Calculated properties

We ran DFT (r2SCAN) on CsY4SnS4 in R-3m and found that its magnetization M is 0.00 Bohr magnetons per atom.
We ran OFR2 on Ti3NbMo2Ga5Ge7 in C2 and found that its magnetization M is 0.00 Bohr magnetons per atom.
When PbTi15O32 in P-4m2 is calculated with DFT (r2SCAN), the magnetization M is 0.00 Bohr magnetons per atom.
When Rh2Se in Fm-3m is calculated with DFT (r2SCAN), the magnetization M is 0.00 Bohr magnetons per atom.
When ScZr2TaSnC3 in P63mc is calculated with DFT (r2SCAN), the magnetization M is 0.00 Bohr magnetons per atom.
When Ca6Mg2Sb2Te5 in R-3m is calculated with r²SCAN+rVV10, the magnetization M is 0.00 Bohr magnetons per atom.
We ran r²SCAN+rVV10 on 2H-tungsten sulfoselenide and found that its magnetization M is 0.00 Bohr magnetons per atom.
We ran DFT (r2SCAN) on chalcopyrite silver gallium sulfide in I-42d and found that its magnetization M is 0.00 Bohr magnetons per atom.